First-principles data

According to HSE06, an interstitial hydrogen atom in silicon (charge 0, spin 1/2, about D3d symmetry, nucleus: Si with 1 H at 1.62 Å and 3 Si at 2.32 Å, with the most spin, mean of 2 alike) (remark: this charge is never the stable one; probably depends on the cell's size; the isotropic part lacks core polarization) has a principal ²⁹Si hyperfine value (smallest in size) of -74.4 MHz, a principal ²⁹Si hyperfine value (middle in size) of -74.4 MHz and a principal ²⁹Si hyperfine value (largest in size) of -142 MHz.